Calculated properties

At the AM05 level, rhombohedral NaBrF6 (No. 166) (remark: doubtful: the cell is unstable against strain in DFT) shows an elastic constant C11 of 6.82 GPa, an elastic constant C12 of 32.37 GPa, an elastic constant C13 of 19.26 GPa, an elastic constant C33 of 53.24 GPa and an elastic constant C44 of 10.95 GPa.
At the MACE-MPA-0 (machine-learned potential) level, Ta3RhFe2Al3 (P-62m) (on the lattice of Hf3RhFe2Al3) shows an elastic constant C11 of 179.2 GPa, an elastic constant C12 of 84.53 GPa, an elastic constant C13 of 121.3 GPa, an elastic constant C33 of 111.3 GPa and an elastic constant C44 of 86.03 GPa.
At the MACE-MPA-0 (machine-learned potential) level, trigonal ordered Cd0.5Zn0.5SiO3 (No. 156) shows an elastic constant C11 of -218.0 GPa, an elastic constant C12 of 550.1 GPa, an elastic constant C13 of 120.1 GPa, an elastic constant C33 of 346.8 GPa and an elastic constant C44 of 35.57 GPa.
According to PET-OMAD-S (machine-learned potential), BaZn2Bi2 (P-3m1) has an elastic constant C11 of 62.19 GPa, an elastic constant C12 of 21.27 GPa, an elastic constant C13 of 31.24 GPa, an elastic constant C33 of 47.83 GPa and an elastic constant C44 of -6.88 GPa.
At the r2SCAN meta-GGA level, RbBr3 (R-3m) shows an elastic constant C11 of 8.12 GPa, an elastic constant C12 of 7.00 GPa, an elastic constant C13 of 7.39 GPa, an elastic constant C33 of 15.67 GPa and an elastic constant C44 of -0.23 GPa.
According to DFT (PBEsol), MoTiSiC3 (P3m1) (remark: doubtful: the cell is unstable against strain in DFT) has an elastic constant C11 of 315.8 GPa, an elastic constant C12 of 161.2 GPa, an elastic constant C13 of 127.6 GPa, an elastic constant C33 of 386.8 GPa and an elastic constant C44 of -19.41 GPa.
According to DFT (PBEsol), rhombohedral BaOsF6 (No. 166) has an elastic constant C11 of 76.08 GPa, an elastic constant C12 of 46.81 GPa, an elastic constant C13 of 39.28 GPa, an elastic constant C33 of 94.75 GPa, an elastic constant C44 of 6.41 GPa and a largest local magnetic moment (spin contribution) of 1.148 Bohr magnetons.
According to PET-OMat-S (machine-learned potential), trigonal PbCdZnSe3 (No. 156) has an elastic constant C11 of 45.75 GPa, an elastic constant C12 of 34.55 GPa, an elastic constant C13 of 28.03 GPa, an elastic constant C33 of 63.82 GPa and an elastic constant C44 of -22.78 GPa.
According to DFT (PBEsol), cubic UCr2 (No. 227) (remark: doubtful: the cell is unstable against strain in DFT) has an elastic constant C11 of 217.0 GPa, an elastic constant C12 of 191.3 GPa and an elastic constant C44 of -32.24 GPa.
According to PET-OMAD-S (machine-learned potential), cubic Na2Se (No. 224) (on the lattice of Ag2Se) has an elastic constant C11 of 14.79 GPa, an elastic constant C12 of 69.70 GPa and an elastic constant C44 of -73.76 GPa.
According to PET-OMAD-S (machine-learned potential), cubic LuPt2Al (No. 225) (on the lattice of ScPt2Al) has an elastic constant C11 of 205.7 GPa, an elastic constant C12 of 213.6 GPa and an elastic constant C44 of 3.54 GPa.
At the PET-OMat-S (machine-learned potential) level, trigonal Pd3Ag6Sn2Bi (No. 156) shows an elastic constant C11 of 98.12 GPa, an elastic constant C12 of 115.2 GPa, an elastic constant C13 of 55.88 GPa, an elastic constant C33 of 96.10 GPa and an elastic constant C44 of 6.84 GPa.